Calculated properties

V2FeS4 [#12] by r2SCAN meta-GGA → average nearest-neighbor distance around V (CN = 6) 2.402 Å, average nearest-neighbor distance around Fe (CN = 6) 2.443 Å
VCr7C4O4 [Cm] by DFT (PBEsol) (remark: doubtful) → average nearest-neighbor distance around V (CN = 6) 2.083 Å